Task: estimate the r2SCAN result for Ga15MnAs15Se in R3m.
Answer: formation energy from the elements -0.46 eV/atom

Q: What does r2SCAN give for BaNb2O6 (barium metaniobate) in Pbam?
A: The formation energy from the elements is -3.12 eV/atom.

Task: estimate the HSE06 result for post-perovskite iron(III) oxide in Cmcm.
Answer: formation energy from the elements -1.57 eV/atom
In the lab, Fe2O3 (haematite, R-3c) shows a formation enthalpy of -824.2 kJ/mol (298.15 K).

Q: What does r2SCAN+rVV10 give for Al7Zn2Na2P9 in Imm2?
A: The formation energy from the elements is -0.64 eV/atom.

Task: estimate the r2SCAN result for TaSn2Ba3KO10 in P4/nmm.
Answer: formation energy from the elements -2.68 eV/atom

Q: What does r2SCAN+rVV10 give for Ga2MgTe2Se2 in P-3m1?
A: The formation energy from the elements is -0.79 eV/atom.

Task: estimate the HSE06 result for Zn4O13Se3 in F-43c.
Answer: formation energy from the elements -1.02 eV/atom

Q: What does r2SCAN give for Na4Sb2O5 in P1?
A: The formation energy from the elements is -1.62 eV/atom.